Calculated properties

DFT (r2SCAN) run on ZrSbSe (Immm), (100) surface, 9.4 Å film finished: surface energy = 1.06 J/m2
DFT (r2SCAN) run on TiIrGe (P-6m2), (11-20) surface, 8.5 Å film finished: work function = 4.57 eV
vdW-DF2 run on hexagonal tungsten carbide (P-6m2), vanadium replacing W, 1 in 18 finished: density of states within about 0.4 eV of the Fermi level = 0.212 states/eV per atom
AM05 run on Zr4FeAg (P4/mcc), (110) surface, 9.2 Å film finished: density of states within about 0.2 eV of the Fermi level = 1.068 states/eV per atom
hybrid DFT (HSE06) run on YPdZnGe2 (I-4m2), Cu_{Pd}, 1 in 5 finished: density of states within about 0.4 eV of the Fermi level = 0.169 states/eV per atom
DFT (PBEsol) run on CaPbTi2O6 (Amm2), neutral Ti_{Ca}, 40-atom cell (remark: doubtful: the moment doesn't fit the electron count, so bands are partly filled on this k-mesh) finished: net spin moment of the cell = 1.333 μB, largest spin moment on one atom = 0.729 μB
HISS run on CdZnS2 (Cm), (010) surface, 9.8 Å film finished: calculated band gap = 3.39 eV
hybrid DFT (HSE06) run on V5Se3S (Cm) finished: calculated band gap = 0.00 eV
vdW-DF-C09 run on Sc4IrPt2Zn (R-3m), Mg substituting for Sc (8-fold site), 1 in 16 finished: density of states within about 0.4 eV of the Fermi level = 0.532 states/eV per atom
DFT (PBEsol) run on Ta2Ni3Al (P6_3/mmc) (remark: without LO-TO splitting) finished: highest zone-center phonon frequency = 436 cm-1
DFT (PBEsol) run on TiCo3 (R-3m), (0001) surface, 18.4 Å film finished: surface energy = 2.57 J/m2
hybrid DFT (HSE06) run on NaZnP (P6_3/mmc), Ga_{Zn}, 1 in 8 (remark: doubtful: a missing or small moment may come from starting with too little spin, or none) finished: calculated widest gap near the Fermi level = 1.358 eV, net spin moment of the cell = 0.000 μB, largest spin moment on one atom = 0.000 μB
r2SCAN+rVV10 run on Ni3AuSn6 (R-3m), (11-20) surface, 8.5 Å film finished: surface energy = 1.04 J/m2
hybrid DFT (HSE06) run on Sc3HfO6 (P2_1/m) finished: density of states within about 0.4 eV of the Fermi level = 0.071 states/eV per atom
PET-OMat-S (machine-learned potential) run on Ce4CuPt3In2 (Amm2) finished: volume = 23.1 Å³/atom
DFT (r2SCAN) run on VGa3 (I4/mmm), (100) surface, 5.5 Å film finished: calculated band gap = 0.00 eV
DFT (PBEsol) run on EuZn (P4/mmm), neutral Eu_{Zn}, 32-atom cell, Zn-rich finished: formation energy = 1.74 eV
DFT (r2SCAN) run on VIn2Ga2 (Fmmm) finished: calculated band gap = 0.00 eV
TASK run on cubic palladium diselenide, Sc_{Pd}, 1 in 8 finished: density of states within about 0.4 eV of the Fermi level = 0.540 states/eV per atom
DFT (PBEsol) run on L12 MnPt3 (Pm-3m), Co_{Mn}, 11.1% Co finished: lattice constant a = 3.870 Å, mean distance from the doped site to its 12 nearest neighbours = 2.721 Å, change in volume per atom = -0.219 %
vdW-DF-C09 run on Ta5Mo2, (0001) film, about 13 Å thick ({111} on the underlying cubic axes), with V for the outermost Ta finished: work function = 3.33 eV
hybrid DFT (HSE06) run on Ti2CrMnO8 (Cm) finished: net magnetic moment = 0.42 μB/atom
HSE06+D3 run on MoSSe (Pnnm) finished: onset of strong absorption (10 per μm) = 2.278 eV, reflectance at 589 nm = 36.83 %, refractive index at 589 nm = 4.088, extinction coefficient at 589 nm = 0.033, refractive index at 193 nm = 2.522, extinction coefficient at 193 nm = 2.493
DFT (PBEsol) run on Y4AgIn (P4/mmm) finished: elastic constant C33 = 77.82 GPa, elastic constant C44 = 47.03 GPa, Poisson's ratio (Hill average) = 0.284, longitudinal speed of sound in a polycrystal = 3.960 km/s, transverse speed of sound in a polycrystal = 2.176 km/s, elastic Debye temperature = 241.1 K
DFT (r2SCAN) run on Rh2CoAl4 (P4/mmm) finished: density of states within about 0.4 eV of the Fermi level = 0.430 states/eV per atom
DFT-LDA run on Bi3InTe6 (Cmc2_1) (remark: doubtful: it includes the strain energy of another functional's geometry) finished: formation energy = -0.10 eV/atom
BEEF-vdW run on NaRhS2 (P-3m1), (11-20) surface, 10.8 Å film finished: calculated band gap = 0.32 eV
HISS run on Ti2TaMo6 (C2/m), (001) surface, 8.2 Å film finished: density of states within about 0.2 eV of the Fermi level = 0.649 states/eV per atom
hybrid DFT (HSE06) run on ordered Sc2Te1.5Se1.5 (C2) finished: volume = 27.3 Å³/atom
r2SCAN+rVV10 run on LiSnBr3 (Cmc2_1), sheet, 2 layers finished: hole mass (harmonic mean over directions) = 1.884 m_e
DFT (r2SCAN) run on TiV4Pt5 (P4/mmm), (110) surface, 7.6 Å film finished: work function = 4.67 eV
AM05 run on Cs5AuAs2 (R-3m), (11-20) surface, 15.3 Å film finished: electron affinity = 0.75 eV